Computed values

We ran HSE on As on N's site in GaAl7N8 (space group Cm) (an ordered alloy, on the 2a site with 3 Al + 1 Ga neighbours at a mean 1.91 Å) (remark: the host's gap may be too narrow) and found that its transition level above valence band (+1/0) is 1.19 eV and its transition level below conduction band (+1/0) is 4.03 eV.